Calculated properties

crystal  space group  case  method  remark  result
monoclinic NiRu3W2  Cm, No. 8  -  r²SCAN+SOC  -  density of states within about 0.2 eV of the Fermi level 1.018 states/eV per atom
trigonal Pb2Si5C  P3m1, No. 156  -  v2-sregTM  -  density of states within about 0.2 eV of the Fermi level 0.301 states/eV per atom
rhombohedral VNa3SSe3  R3m, No. 160  -  HSE12s  doubtful  hole mass (harmonic mean over directions) 4.028 m_e
trigonal Pt2TiS3Se3  P3m1, No. 156  +1.6% biaxial strain in the (0001) plane  HSE06+D3  -  volume 20.9 Å³/atom
tetragonal Pt3Fe2Mn5  P4/mmm, No. 123  -  HSE06  -  density of states within about 0.2 eV of the Fermi level 0.303 states/eV per atom; spin polarisation near the Fermi level 53.52 %; largest spin moment on one atom 4.311 μB
Na6CuS4  P63mc  -  HSE06  doubtful  calculated band gap 1.10 eV
orthorhombic SnSr3Te4  Pmm2, No. 25  +2% uniaxial strain along [001], other dimensions held  HSE06  -  calculated smallest direct gap 1.338 eV; energy relative to the unstrained cell 2.375 meV/atom; uniaxial stress, positive in tension 1.058 GPa
orthorhombic SnTiTe4  Cmc21, No. 36  -  r²SCAN+rVV10  -  density 6.154 g/cm³; mean distance to the nearest neighbour 2.804 Å; lattice constant a 3.980 Å; lattice constant b 16.27 Å; lattice constant c 11.28 Å; mean distance from the Ti site to its 8 nearest neighbours 2.922 Å
Zr4WC4  I4/m  -  PBEsol  without LO-TO splitting  top optical phonon 671 cm-1
rhombohedral AuYSTe  R-3m, No. 166  on the lattice of LaAuSTe  HSE06+D3(BJ)  doubtful  calculated smallest direct gap 0.256 eV
orthorhombic Ga2Ni2Sr  Fddd, No. 70  -  HSE06  -  density of states within about 0.2 eV of the Fermi level 0.402 states/eV per atom; energy relative to the I4/mmm structure -28.99 meV/atom
triclinic C3H5N9  P-1, No. 2  -  r²SCAN+D3(BJ)  -  mean electron mass 2.35 m_e
tetragonal Sn2LaKO6  P4/mmm, No. 123  -  TPSS  -  mean electron mass 0.21 m_e
Ag2MoBr6  R-3  -  HSE06  doubtful  calculated band gap 0.35 eV
tetragonal In4Ta2Sc  I4/mmm, No. 139  -  PBEsol  -  calculated band gap 0.00 eV
monoclinic AuCu3Rh2La4  Cm, No. 8  +2% biaxial strain in the (001) plane  PBEsol  -  volume 22.1 Å³/atom
monoclinic Al2Ni  C2/m, No. 12  +1.5% biaxial strain in the (100) plane, other dimensions held  r2SCAN  -  mean distance to the nearest neighbour 2.485 Å; shortest distance from Ni to its first shell of neighbours 2.455 Å; longest distance from Ni to its first shell of neighbours 2.932 Å
tetragonal W2PbSrSe8  I-4, No. 82  -  PBEsol  -  calculated band gap 0.54 eV
orthorhombic Co7Ni2  Immm, No. 71  -  r2SCAN  -  net moment 1.59 μB/atom
Pb3ZnTe4  P-43m  -  HSEsol  -  calculated band gap 0.25 eV
post-perovskite magnesium metagermanate  Cmcm, No. 63  +1% biaxial strain in the (001) plane, other dimensions held  PBEsol  doubtful  hole mass (harmonic mean over directions) 1.686 m_e
triclinic C10H6Cl2N2S2  P-1, No. 2  -  HSE06+D3  -  longest distance from N to its first shell of neighbours 1.376 Å
monoclinic Sn4NbS8Se2  C2/m, No. 12  -  r²SCAN+D3(BJ)  -  density of states within about 0.4 eV of the Fermi level 0.178 states/eV per atom
monoclinic BiCrS2  C2/m, No. 12  -  r2SCAN  -  calculated band gap 0.00 eV